Computed values

Compound & Case & Functional & Remark & log10 of the uptake rate ratio of Mo(110) to ZrO$_{2}$ at 250 °C & log10 of the uptake rate ratio of Mo(110) to ZrO$_{2}$ at 400 °C & log10 of the uptake rate ratio of Mo(110) to ZrO$_{2}$ at 550 °C \\
\hline
bare Mo(110) versus hydroxylated monoclinic ZrO2(-111), with 4.5 bridging OH per nm² & initial uptake of MoO2Cl2 after the inhibitor 3-hexyne (100 Pa; a layer with a one-molecule gap in each cell wherever it stays), precursor at 10 Pa & transition-state theory on r2SCAN+rVV10 (no better than guessing on published processes) & this method missed its lab check on sticking probabilities; first steps on ideal surfaces, not a film's selectivity; this approach missed its lab check on selectivity; uptake on Mo(110) may be too high; uptake on ZrO2 is rough & 0.0 & 0.0 & 0.0 \\